Simulation summary

(100) twist boundary (Σ5) of copper
functional: PET-MAD (a learned potential)
grain boundary energy: 0.82 J/m2
grain boundary expansion: 0.289 Å